crystal; case; theory; remark; result
*BH2Cl → *BH2 + *Cl over Ru(0001); -; RPBE//rev-vdW-DF2; -; "activation barrier from the adsorbed reactant 0.36 eV; energy of the transition state relative to the gas-phase reactant -1.42 eV"
decomposition of H2O* to OH* + H* over Mo(110) in the presence of coadsorbed cyclopentadienyl (Cp) at 2.3 nm⁻²; 1.75 nm² cell; r²SCAN+rVV10//rev-vdW-DF2; the same calculation in rev-vdW-DF2 missed its lab check on clean surfaces' barriers; "activation barrier from the adsorbed reactant 0.35 eV; reverse activation barrier from the separately adsorbed products 1.91 eV"